[HSE06] YAgTe2 (Pnma): theoretical band gap = 1.86 eV
[PBEsol] LaCuGa (Pnma): theoretical band gap = 0.00 eV